Computed values

Calculations on monoclinic Ca3 Cu1 Li8 N12 P3 Sr3 (No. 4) with HSE06 hybrid DFT yield a calculated E_g (with SOC) of 3.18 eV, a mass density of 3.47 g/cm3 and a ΔE vs. competing phases of 29 meV atom⁻¹.